First-principles data

product complex in the Co(PF₃)₄ + H₂O abstraction channel of the gas-phase CoH(PF₃)₄ + OH reaction, doublet by ωB97X-D3(BJ) → interatomic distance R(Co-H) for the bond cleaved during the reaction 3.20 Å, Mayer bond order of the Co–H bond broken in the reaction 0.00, r(O–H) for the bond made in the reaction 0.97 Å, bond order (Mayer) of the O–H bond formed on going from reactants to products 0.97